Simulation summary

crystal & symmetry & system & theory & remark & calculated E$_{gap}$ (HOMO-LUMO) [eV] \\
\hline
orthorhombic Ga$_4$N$_2$PAs & Pmm2 & - & AM05 & - & 0.000 \\
orthorhombic GaAl$_4$P$_2$As$_3$ & Imm2 & neutral point defect $\mathrm{V_{P}}$ (next to 4 Al), 30-atom supercell & BEEF-vdW & doubtful & 0.092 \\